Simulation summary

monoclinic ZrO2, silicon-carbon pair (SiZr–CO), charge +1, spin 1/2, on the O site with 4 Zr at a mean 2.21 Å, about C1 symmetry, nucleus: Zr with 7 O at 2.02 to 2.41 Å, 3.39 Å from the atom with the most spin / HSE06 (remark: this charge is never the stable one; the isotropic part lacks core polarization) / axial ⁹¹Zr hyperfine coupling b (A∥ = a + 2b) -1.68 MHz